DFT results

We ran rev-vdW-DF2 on PbSnO2 in P4mm (+1.2% biaxial strain in the (001) plane) and found that its a-axis lattice constant is 3.968 Å, its c is 4.868 Å, its volumetric mass density is 7.755 g/cm3, its nearest-neighbor distance averaged over all atoms is 2.271 Å, its shortest Pb–neighbor distance in the first coordination shell is 2.369 Å and its d_max from Pb to its first coordination shell is 2.369 Å.
We ran r2SCAN meta-GGA on TiNbRu4Al2 in P4/mmm ((001) plane strained biaxially by -2%) and found that its a-axis lattice constant is 4.230 Å, its c is 6.212 Å, its volumetric mass density is 8.949 g/cm3, its nearest-neighbor distance averaged over all atoms is 2.619 Å, its shortest Al–neighbor distance in the first coordination shell is 2.614 Å and its d_max from Al to its first coordination shell is 2.634 Å.
When PbSnBr2I2 in Pm ((001) plane strained biaxially by +2.4%) is calculated with rev-vdW-DF2, the a-axis lattice constant is 7.874 Å, the lattice parameter b is 4.554 Å, the c is 32.64 Å, the volumetric mass density is 5.245 g/cm3, the nearest-neighbor distance averaged over all atoms is 3.087 Å and the shortest Sn–neighbor distance in the first coordination shell is 2.935 Å.
We ran GGA-PBE on CoSe in Cmcm (-2% biaxial strain in the (001) plane) and found that its a-axis lattice constant is 3.554 Å, its lattice parameter b is 6.148 Å, its c is 5.273 Å, its volumetric mass density is 7.949 g/cm3, its nearest-neighbor distance averaged over all atoms is 2.437 Å and its shortest Se–neighbor distance in the first coordination shell is 2.437 Å. When unstrained CoSe (NiAs type, P63/mmc) is measured, the density is 7.65 g/cm³.